Simulation summary

Task: estimate the r2SCAN+rVV10 result for Li substituting for Cu in Ru2NiCu [P4/mmm] (1 in 9).
Answer: density of states N(E) averaged over approximately E_F ± 0.4 eV 1.143 states/eV per atom

Task: estimate the r2SCAN+D3(BJ) result for a neutral Nb interstitial in NbMoSe4 [R3m] (24-atom cell) (remark: doubtful: the average over energy may be far from the value at the Fermi level itself, and can even change the other way).
Answer: density of states N(E) averaged over approximately E_F ± 0.4 eV 0.406 states/eV per atom

Task: estimate the r2SCAN+rVV10 result for Fe substituting for Ta in TaCr2 [Fd-3m] (1 in 8).
Answer: density of states N(E) averaged over approximately E_F ± 0.4 eV 0.802 states/eV per atom, spin polarisation near the Fermi level -0.06 %, net spin magnetization integrated over the cell 5.259 Bohr magnetons and largest on-site spin moment 3.205 Bohr magnetons

Q: What does HSE03 give for D019 Mn3Ga [P6_3/mmc] (remark: not the ground state)?
A: The density of states N(E) averaged over approximately E_F ± 0.4 eV is 0.568 states/eV per atom, the spin polarisation near the Fermi level is -52.20 % and the largest on-site spin moment is 4.056 Bohr magnetons.
Measurements on it find an ordered moment of 2.4 μB (D0_19, for Mn).

Task: estimate the r2SCAN result for BaMg2Ag2Ga2 [R-3m].
Answer: density of states N(E) averaged over approximately E_F ± 0.4 eV 0.508 states/eV per atom

Task: estimate the SCAN+rVV10 result for a Ca atom occupying a Sr lattice site (next to 6 Au and 12 Pd) in Sr2Pd5Au5 [Pmmm] (1 out of 4).
Answer: density of states N(E) averaged over approximately E_F ± 0.4 eV 0.469 states/eV per atom

Q: What does HSE06 give for Ga substituting for Nb (4-fold site) in Nb3Si2 [P4/mbm] (1 in 18)?
A: The density of states N(E) averaged over approximately E_F ± 0.4 eV is 0.385 states/eV per atom.

Q: What does mBEEF give for AgAl7 [Fm-3m]?
A: The density of states N(E) averaged over approximately E_F ± 0.4 eV is 0.331 states/eV per atom.

Task: estimate the HSE06 result for Co substituting for Pt in Ti3Pt [Pm-3n] (1 in 8).
Answer: density of states N(E) averaged over approximately E_F ± 0.4 eV 0.886 states/eV per atom

Q: What does LDA (VWN) give for inverse Heusler Mn2CoGe [F-43m]?
A: The density of states N(E) averaged over approximately E_F ± 0.4 eV is 0.839 states/eV per atom, the spin polarisation near the Fermi level is 54.72 % and the largest on-site spin moment is 2.508 Bohr magnetons.

Task: estimate the N12 result for WP2 [Cmc21].
Answer: density of states N(E) averaged over approximately E_F ± 0.4 eV 0.195 states/eV per atom

Q: What does PBEsol give for an Y atom occupying a La lattice site in La3IrIn3Sn2 [P-62m] (x_Y = 16.7%)?
A: The density of states N(E) averaged over approximately E_F ± 0.4 eV is 0.396 states/eV per atom.

Q: What does HSE06 give for Ba2Au3Cu [Fmmm]?
A: The density of states N(E) averaged over approximately E_F ± 0.4 eV is 0.327 states/eV per atom.

Task: estimate the HSE06 result for La4Bi3Te [I4/mmm].
Answer: density of states N(E) averaged over approximately E_F ± 0.4 eV 0.273 states/eV per atom

Task: estimate the revTPSS result for Ru2Ni3Si5 [Cmmm].
Answer: density of states N(E) averaged over approximately E_F ± 0.4 eV 0.349 states/eV per atom

Task: estimate the HSE06 result for an Al atom occupying a Fe lattice site (site 2 of 2) in MnFe6Ga [P-6m2] (1 out of 18).
Answer: density of states N(E) averaged over approximately E_F ± 0.4 eV 0.345 states/eV per atom, spin polarisation near the Fermi level -33.86 %, net spin magnetization integrated over the cell 58.21 Bohr magnetons and largest on-site spin moment 3.826 Bohr magnetons

Q: What does HSE06 give for In substituting for Zn in ZrTiZn4 [F-43m] (1 in 16)?
A: The density of states N(E) averaged over approximately E_F ± 0.4 eV is 0.312 states/eV per atom, the spin polarisation near the Fermi level is -2.99 %, the net spin magnetization integrated over the cell is 10.72 Bohr magnetons and the largest on-site spin moment is 1.614 Bohr magnetons.

Task: estimate the HISS result for Zr5Te6 [P-3m1].
Answer: density of states N(E) averaged over approximately E_F ± 0.4 eV 0.395 states/eV per atom

Task: estimate the PBEsol result for a B atom occupying a C lattice site in HfNb3CN2 [C2] (1 out of 5).
Answer: density of states N(E) averaged over approximately E_F ± 0.4 eV 0.396 states/eV per atom

Q: What does BEEF-vdW give for a Pt atom occupying a Ni lattice site in Ni2Zn3Ge [Fd-3m] (1 out of 8)?
A: The density of states N(E) averaged over approximately E_F ± 0.4 eV is 0.328 states/eV per atom.

Q: What does r2SCAN give for Pd substituting for Ni (site 1 of 5) in VNi14Ga [P4/mmm] (1 in 28) (remark: doubtful)?
A: The density of states N(E) averaged over approximately E_F ± 0.4 eV is 1.028 states/eV per atom, the spin polarisation near the Fermi level is -60.93 %, the net spin magnetization integrated over the cell is 12.26 Bohr magnetons and the largest on-site spin moment is 0.925 Bohr magnetons.

Q: What does HSE06 give for ordered HfTa0.25Nb0.75N [I4mm]?
A: The density of states N(E) averaged over approximately E_F ± 0.4 eV is 0.348 states/eV per atom and the mixing enthalpy with respect to P4/nmm HfNbN and P4/nmm HfTaN is -0.442 meV/atom.

Task: estimate the HSE06 result for a neutral Zr-on-Mg antisite defect in MgZrPdZn [F-43m] (supercell of 32 atoms) (remark: doubtful: the average over energy may be far from the value at the Fermi level itself, and can even change the other way).
Answer: density of states N(E) averaged over approximately E_F ± 0.4 eV 0.373 states/eV per atom

Q: What does LDA give for Hg substituting for Al (14-fold site) in ScTiCu4Al2 [P4/mmm] (1 in 8)?
A: The density of states N(E) averaged over approximately E_F ± 0.4 eV is 0.355 states/eV per atom.

Task: estimate the rVV10 result for Sn3Ge2Se10 [C2/m].
Answer: density of states N(E) averaged over approximately E_F ± 0.4 eV 0.358 states/eV per atom, modulus of rigidity (Hill average) 14.91 GPa, Young's modulus (Voigt–Reuss–Hill average) 39.35 GPa and ν_H 0.320

Task: estimate the r2SCAN result for Sb substituting for Fe (15-fold site) in Fe5Si3 [P63/mcm] (1 in 20).
Answer: density of states N(E) averaged over approximately E_F ± 0.4 eV 0.612 states/eV per atom, spin polarisation near the Fermi level -49.62 % and largest on-site spin moment 2.353 Bohr magnetons

Q: What does HSE06 give for a neutral Cr-on-Al antisite defect in ZrCr2Al4 [I4/mmm] (supercell of 28 atoms)?
A: The density of states N(E) averaged over approximately E_F ± 0.4 eV is 0.434 states/eV per atom.

Q: What does r2SCAN give for a Zn atom occupying a Sn lattice site (site 1 of 2) in AuAg12Sn3 [Amm2] (1 out of 6)?
A: The density of states N(E) averaged over approximately E_F ± 0.4 eV is 0.286 states/eV per atom.

Task: estimate the r2SCAN+rVV10 result for Co substituting for Ir (next to 6 Al, 4 Ir, 2 Ru and 2 Ti) in Ti2Ru3Ir3Al4 [Imm2] (1 in 6).
Answer: density of states N(E) averaged over approximately E_F ± 0.4 eV 0.278 states/eV per atom

Task: estimate the AM05 result for LaFeAl4 [Pmma].
Answer: density of states N(E) averaged over approximately E_F ± 0.4 eV 0.594 states/eV per atom

Q: What does r2SCAN+SOC give for a Ga atom occupying a Ge lattice site (site 2 of 3) in La2PdAu3Ge4 [P-4m2] (1 out of 16)?
A: The density of states N(E) averaged over approximately E_F ± 0.4 eV is 0.410 states/eV per atom.

Q: What does rVV10 give for a neutral S-on-Se antisite (site 2 of 3) in TaPt2S3Se3 [P3m1] (36-atom cell)?
A: The density of states N(E) averaged over approximately E_F ± 0.4 eV is 0.288 states/eV per atom.